When cubic InGaP2 in No. 216 is calculated with DFT-HSE06, the heat of formation is -0.39 eV atom⁻¹.
We ran r2SCAN+rVV10 on tetragonal BiZnAlSe4 in No. 126 and found that its heat of formation is -0.67 eV atom⁻¹.
When hexagonal MoBO3 in No. 182 is calculated with r2SCAN+U, the heat of formation is -2.32 eV atom⁻¹.
We ran DFT-HSE06 on In2TeO6 in P321 and found that its heat of formation is -1.40 eV atom⁻¹.
We ran r2SCAN+U on gamma-copper divanadate and found that its heat of formation is -1.78 eV atom⁻¹.
When NbSiB in Pmmm is calculated with DFT-r2SCAN, the heat of formation is -0.62 eV atom⁻¹.
When Zr3MnFe8 in R3m is calculated with DFT-r2SCAN, the heat of formation is -0.17 eV atom⁻¹.
When triclinic Sc2Si3O9 in No. 2 is calculated with DFT-r2SCAN, the heat of formation is -3.33 eV atom⁻¹.
We ran DFT-r2SCAN on cubic molybdic anhydride in No. 197 and found that its heat of formation is -2.07 eV atom⁻¹. Experiment gives MoO3 (orthorhombic MoO3 type, Pnma) a formation enthalpy of -180.3 kcal/mol (298 K).
When W6B2Se6S9 in P31m is calculated with r2SCAN+rVV10, the heat of formation is -0.67 eV atom⁻¹.
When orthorhombic BeCN2 in No. 38 is calculated with r2SCAN+rVV10, the heat of formation is -0.53 eV atom⁻¹.
When trigonal ScTiSbO6 in No. 149 is calculated with DFT-r2SCAN, the heat of formation is -2.75 eV atom⁻¹.
When rhombohedral Na2(N3)Cl in No. 166 is calculated with r2SCAN+rVV10, the heat of formation is -0.82 eV atom⁻¹.
When tetragonal Gd2Ta2O5N2 in No. 98 is calculated with DFT-r2SCAN, the heat of formation is -2.91 eV atom⁻¹.
We ran DFT-r2SCAN on tetragonal vanadium digermanide in No. 139 and found that its heat of formation is -0.08 eV atom⁻¹.
We ran r2SCAN+U on BaPb3Fe2Nb2O12 in Pmn21 and found that its heat of formation is -2.26 eV atom⁻¹.